Computed values

With PBE0-1/3, we obtain for In3AlGaPAs4 [C2] (ε_biax = -3% in the (100) plane) (remark: doubtful: the cell may not be fully relaxed) a theoretical band gap of 2.3 eV.

Calculations on SnMo3S2Se6 [P3m1] with r2SCAN+rVV10 yield a theoretical band gap of 0.0 eV.

Calculations on NiIn4Ag [P4/mmm] (ε_biax = +1% in the (001) plane) with r2SCAN meta-GGA yield a theoretical band gap of 0.0 eV.

In the lab, Ar (solid) at ambient pressure shows a band gap of 14.2 eV (direct). With DD-RSH-CAM, we obtain for argon (Ar) [R-3m] (external pressure of 2 GPa) a theoretical band gap of 14.5 eV.

With HSE06 hybrid DFT, we obtain for Fe3Ga2Si4 [Cmcm] (cell parameters taken from Fe3Al2Si4) a theoretical band gap of 0.0 eV.

With rVV10, we obtain for C36H32O4 [P-1] a theoretical band gap of 3.3 eV.

With TM, we obtain for Ni4Sn [R-3m] (on the lattice of Cu4Sn) a theoretical band gap of 0.0 eV.

Calculations on Ba4SbAsBr2 [I-4m2] (cell parameters taken from Sr4SbAsBr2) with LAK yield a theoretical band gap of 0.4 eV.

Calculations on W2Mo2NbCrC6 [Cm] (ε_biax = -3.6% in the (001) plane) with TASK yield a theoretical band gap of 0.0 eV.

With HSE06 hybrid DFT, we obtain for Ca2BiI [R-3m] a theoretical band gap of 1.7 eV.

With HSE06 hybrid DFT, we obtain for CrPd8 [I4/mmm] (spin-unpolarized) a theoretical band gap of 0.0 eV.

With HSE06 hybrid DFT, we obtain for CaLi4P2 [R-3m] a theoretical band gap of 1.7 eV.